DFT results

Formula & Space group & Theory & Remark & Enthalpy of mixing ΔH$_{mix}$ from the Pm end members TaSbO$_5$ and VSbO$_5$ [meV per atom] \\
\hline
TaVSb2O10 & Cm & PBE0 & doubtful: it includes the strain energy of another functional's geometry & -4.334 \\